Simulation summary

When the (0001) surface of C14 ZrFe2 [P63/mmc] is calculated with r²SCAN, the surface energy per unit area is 2.40 J m-2.
We ran the RPA on formation and cohesion (on r2SCAN's orbitals) on Ba2 Cl2 Te1 [P-3m1] and found that its E_coh (RPA) is 4.22 eV per atom and its energy of formation from the elements within the RPA is -2.59 eV per atom.
When the (100) facet of MnGeO3 (manganese metagermanate) [Pnma] is calculated with r²SCAN, the surface energy per unit area is 1.23 J m-2.
When ordered Hf0.25Ti0.75 [P6/mmm] (no spin) is calculated with r²SCAN, the volumetric mass density is 7.26 g/cm^3, the crystal binding energy relative to isolated atoms is 5.10 eV per atom and the Fermi-level density of states is 0.766 per eV per atom.
When Fe1 Mg1 Pt6 [P4/mmm] is calculated with r2SCAN, under hydrostatic pressure, the bulk modulus from hydrostatic compression is 225 GPa.
We ran GGA-PBEsol on Bi1 In1 Ti6 [Pm-3] and found that its ΔH_f is -0.17 eV per atom.
We ran r²SCAN on C2 In2 Nb1 Ti3 [P3m1] and found that its magnetic moment per atom is 0.00 μB/atom.
We ran r²SCAN on Mn4 N3 [I4/mmm] and found that its shear modulus G is 101 GPa and its elastic modulus (E) is 245 GPa.
When Al2 B1 Fe6 [P-62m] is calculated with r²SCAN, the cell volume per atom is 11.5 Å^3/atom.
We ran r2SCAN+rVV10 on Ca2 Cl6 Sn1 [P-31m] and found that its computed band gap E_g is 3.86 eV.
In the lab, Sc2Te3 (phase not stated) shows a density of 5.29 g/cm³ and a cohesive energy of 4.38 eV per atom (heats of formation). When Sc2Te3 (scandium(III) telluride) [Immm] is calculated with r2SCAN+rVV10, the volumetric mass density is 5.24 g/cm^3 and the crystal binding energy relative to isolated atoms is 4.59 eV per atom.
When Mg6GeO8 [Fm-3m] is calculated with HSE, the computed smallest valence-to-conduction band separation at the same k-point is 6.23 eV, the volumetric mass density is 3.91 g/cm^3 and the decomposition energy ΔE_d (compound minus competing phases) is 10 meV atom⁻¹.
We ran r2SCAN linear response, Monte Carlo on ScMnPt2 [P4/mmm] (transition: Néel) and found that its Néel temperature from linear-response theory is 691 K.
We ran r2SCAN+rVV10 on the (111) La2 Sb4 Zn1 surface [P-4m2] and found that its surface energy per unit area is 0.78 J m-2.
When Ge1 Na2 Te4 [P21/c] (start: r²SCAN) is calculated with G0W0 from r2SCAN, the G0W0-corrected r2SCAN minimum direct band gap is 1.72 eV and the difference between the direct and fundamental band gaps (G0W0 from r2SCAN) is 0.09 eV.
We ran HSE on Sb4 Se8 Si1 [F-43m] and found that its computed smallest valence-to-conduction band separation at the same k-point is 1.61 eV.
When S4N2 [P42nm] is calculated with r²SCAN, the shear modulus G is 6 GPa and the elastic modulus (E) is 14 GPa.
When As2 O16 Rb4 U3 [P21/m] is calculated with r2SCAN+rVV10, the K_0 is 44 GPa.
When the (001) surface of Hg2InBi5 [Cm] is calculated with r2SCAN+rVV10, the surface energy per unit area is 0.47 J m-2.
When the (121) Rb5 Se4 Tl1 surface [Pmmn] is calculated with r2SCAN+rVV10, the surface energy per unit area is 0.31 J m-2.
When Ga1 O3 Sn1 [P-31m] is calculated with GGA-PBEsol, the ΔH_f is -1.62 eV per atom.
We ran r²SCAN on Al1 Li1 O8 Si3 [P-1] and found that its ΔH_f is -3.01 eV per atom.
We ran G0W0 with the Wannier-Mott model (from r2SCAN) on ordered Hg0.5Cd0.25Zn0.25S [I-42m] (remark: with the binding by the Wannier-Mott model) and found that its computed optical gap E_opt from G_0W_0 plus the Bethe-Salpeter equation is 1.44 eV and its lowest G₀W₀-BSE excitation energy at Q = 0 is 1.44 eV.
When Fe-langasite Sr3Fe3TaSi2O14 is calculated with r2SCAN+U (remark: the magnetic order is undecided), the largest site-resolved magnetic moment is 3.82 μ_B, the magnetic polarization J is 0.19 T and the energy change from FM to the most stable non-FM ordering is -22 meV per magnetic atom.